{"formula": "tetragonal (P42/nmc) ZrO2 with La on 6.25% of the cation sites, Ge on 3.12% of the cation sites and compensating vacancies on 1.56% of the O sites", "case": "stress-free, one quasi-random Zr29La2GeO63 cell", "xc": "HSE06 on r2SCAN+rVV10 geometries", "remark": "not checked against measurements", "calculated E_g (counting any defect levels) [eV]": 5.52}
{"formula": "6.25 cat.% Ce-doped tetragonal ZrO₂ (P42/nmc), dopants filling adjacent cation planes in turn normal to the polar-phase b axis", "case": "stress-free, Zr30Ce2O64 cell", "xc": "HSE06 on r2SCAN+rVV10 geometries", "remark": "not checked against measurements", "calculated E_g (counting any defect levels) [eV]": 4.27}
{"formula": "layered hexagonal AlN (layers constrained to be planar) co-doped with 2.08% Mg on the cation sublattice and 2.08% O on the anion sublattice", "case": "stress-free, one quasi-random Al47MgN47O cell", "xc": "r2SCAN+rVV10", "remark": "the same calculation in HSE06 missed its lab check", "calculated E_g (counting any defect levels) [eV]": 3.95}
{"formula": "(111)-stacked superlattice of SrO and BaO, both in the sodium chloride structure", "case": "2 and 1 cation planes in turn, stress-free, space group P-3m1", "xc": "G0W0@PBEsol on r2SCAN+rVV10 geometries", "remark": "not checked against measurements", "calculated E_g [eV]": 4.64}
{"formula": "Nd-doped monoclinic Hf₀.₅Zr₀.₅O₂ (P21/c) with Nd on 18.8% of cation sites and charge-compensating vacancies on 4.69% of O sites", "case": "stress-free, one quasi-random Hf13Zr13Nd6O61 cell", "xc": "HSE06", "remark": "not checked against measurements; a more distorted form of the stress-free monoclinic phase is lower; 4f levels left out", "calculated E_g (counting any defect levels) [eV]": 5.33}
{"formula": "La-doped wurtzite Al₀.₇₅Sc₀.₂₅N with La on 16.7% of cation sites", "case": "(0001) film at -2% biaxial strain, one quasi-random Al28Sc12La8N48 cell, uniform polarization reversal through the layered hexagonal structure", "xc": "HSE06 on r2SCAN+rVV10 geometries", "calculated E_g (at the transition state) [eV]": 2.80}
{"formula": "Ruddlesden-Popper-type Sr₃Ti₂O₇ with barium substituting for 2 of the strontium atoms in 2 formula units", "case": "lowest arrangement found, stress-free, space group I4/mmm", "xc": "LDA", "remark": "not checked against measurements", "calculated E_g [eV]": 1.86}
{"formula": "layered hexagonal (held flat) Al0.67Sc0.33N with B on 8.33% of the cation sites", "case": "clamped to the wurtzite phase's (0001) plane at +3% biaxial strain, one quasi-random Al28Sc16B4N48 cell", "xc": "r2SCAN", "remark": "the same calculation in HSE06 missed its lab check", "calculated E_g (counting any defect levels) [eV]": 2.06}